DFT results

crystal & case & theory & remark & total energy relative to monoclinic [meV per formula unit] \\
\hline
antipolar Pbca phase of HfO₂ with 12.5% Si substitution on the cation sublattice & unstressed, disorder represented by a single Hf₂₈Si₄O₆₄ quasirandom cell & HSE06 on r2SCAN+rVV10 geometries & not checked against measurements; the monoclinic phase is strongly distorted & 149.5 \\
germanium-substituted ZrO₂ in the antipolar Pbca structure with a dopant cation fraction of 12.5% and plane-by-plane filling of contiguous cation planes normal to the polar cell's b axis & Zr₂₈Ge₄O₆₄ cell at its equilibrium lattice parameters & LDA & not checked against measurements; the monoclinic phase is strongly distorted & 69.7 \\
phosphorus-doped tetragonal HfO₂ (P42/nmc), 12.5% of cation sites occupied by P, with compensating vacancies on 3.12% of cation sites & unstressed, disorder represented by a single Hf₂₇P₄O₆₄ quasirandom cell & LDA & the same calculation in r2SCAN+rVV10 missed its lab check; the tetragonal cell is distorted, and is tetragonal only on average & -1.5 \\
antipolar Pbca phase of HfO₂ with 25% Ge substitution on the cation sublattice & unstressed, disorder represented by a single Hf₂₄Ge₈O₆₄ quasirandom cell & PBEsol & not checked against measurements; the monoclinic phase is strongly distorted & 130.5 \\